Calculated properties

When the gas-phase dissociative ionization e⁻ + Ti(MeCp)Br3 → TiBr3 + MeCp⁺ + 2 e⁻ is calculated with r²SCAN-D4//ωB97X-D3(BJ) (remark: not checked against measurements; a ground state's spin is unsure), the thermochemical threshold E$_{th}$(0 K) is 11.07 eV. We ran LAK ΔSCF on r²SCAN geometries on a Ga atom (with a share of the trapped electrons; neighbours O at 1.86, 1.89 and 1.90 Å; nearest metal In at 2.64 Å; 4.2 Å from the defect) at interstitial H (charge -1; as a hydroxyl; nearest metals Zn at 2.5 Å, Ga at 2.5 Å, In at 2.6 Å, In at 2.7 Å and Zn at 3.0 Å) in a-InGaZnO$_{4}$ at a low density of 5.24 g/cm³ (remark: not checked against measurements; a learned potential made the glass; metals trap two of the electrons, and in HSE06 such forms are almost never as stable as charge +1; includes a lasting rearrangement of the glass; without the cell's charged background, about 0.2 eV higher per unit of positive charge) and found that its Ga 2p core-level shift (CLS) from the mean Ga binding energy in the pristine film is -0.30 eV. We ran RPBE + defect scattering theory on a silver substitutional on copper (Ag$_\text{Cu}$) in tetragonal copper dialuminide (CuAl$_{2}$) [#140] (remark: not checked against measurements) and found that its direction-averaged residual resistivity per atomic percent in the dilute limit is 0.532 μΩ cm per at.%. When the magnesium–phosphorus complex (Mg$_\text{Si}$–P$_\text{Si}$) in α-quartz silicon dioxide [#154] (charge 0, spin 1/2, about C1 symmetry, nucleus: O with 2 Si at 1.60 to 1.62 Å, 2.57 Å from the atom with the most spin) is calculated with DD-PBE0 on HSE06 geometries (remark: HSE06, which gave the structure, may spread the hole too far), the isotropic hyperfine interaction with the oxygen-17 nucleus is -4.34 MHz, the anisotropic ¹⁷O hyperfine coupling constant b (A∥ = a + 2b) is -8.77 MHz, the quadrupolar coupling constant χ of oxygen-17 is -5.42 MHz and the Voronoi spin population of the atom is 0.043 electrons.